First-principles data

1. tetragonal AgScO₂ in P4/mmm, tetragonal: PBE+D3(BJ) energy of formation -1.64 eV per atom